Simulation summary

Cd$_2$Zn$_3$S$_3$Se$_2$ (space group R3m) / PBEsol (remark: without LO-TO splitting) / highest Γ-point phonon frequency 331 1/cm
CdPb$_5$Se$_3$Te$_3$ (space group P3m1) / PET-OMAD-S (machine-learned potential) / cell volume per atom 36.7 Å³ per atom
TiAs2S6 (space group R3) / rVV10 (remark: without LO-TO splitting) / highest Γ-point phonon frequency 371 1/cm
Ga$_3$BP$_4$ (space group P$\bar{4}$m2) / MACE-MPA-0 (machine-learned potential) / modulus of rigidity (Hill average) 43.61 GPa / Young's modulus E in the Hill approximation 112.2 GPa / single-crystal elastic constant C11 144.9 GPa / single-crystal elastic constant C12 38.64 GPa / single-crystal elastic constant C13 71.37 GPa / single-crystal elastic constant C33 142.2 GPa
Li$_4$NiZn$_3$ (space group P4/mmm) / PBEsol / compression modulus 43 GPa
TaAs (space group P$\bar{6}$m2) / HSE06 / D(E) averaged from about 0.2 eV below to about 0.2 eV above E$_F$ 0.110 states/eV per atom
AgInSn (space group R$\bar{3}$m) / PBEsol / frequency of the lowest Γ-point optical mode (negative values denote imaginary frequencies) 38.32 1/cm
Pt$_6$MgAl (space group Fm$\bar{3}$m) / LAK / cell volume per atom 15.4 Å³ per atom
Ca4Zr3O10 (space group I4/mmm) / r2SCAN / electron band mass 0.55 mₑ
Ca4Au2AsP (space group P2/m) / PET-OMat-S (machine-learned potential) / E$_{form}$ -0.93 eV per atom
CaAl2B2O7 (space group R32), at 2 GPa / MACE-MPA-0 (machine-learned potential) / cell volume per atom 13.2 Å³ per atom
SrCaN$_2$H (space group P$\bar{1}$) / r2SCAN / E$_{form}$ -0.68 eV per atom
CNH$_6$F (space group R3m), (0001)-plane biaxial strain: +1.5% / HSE06+D3 / frequency of the lowest Γ-point optical mode (negative values denote imaginary frequencies) 129.8 1/cm
YAsO2F2 (space group P-4m2) / HSE06 / computed band gap E$_g$ 1.05 eV
Nb6RhNi (space group Pm-3) / PBEsol / D(E) averaged from about 0.2 eV below to about 0.2 eV above E$_F$ 0.848 states/eV per atom / modulus of rigidity (Hill average) 86.62 GPa / Young's modulus E in the Hill approximation 228.3 GPa / single-crystal elastic constant C11 386.5 GPa / single-crystal elastic constant C12 119.8 GPa / single-crystal elastic constant C44 64.44 GPa
BaRh$_2$Zn$_3$ (space group P6/mmm) / r²SCAN+SOC / E$_{form}$ -0.39 eV per atom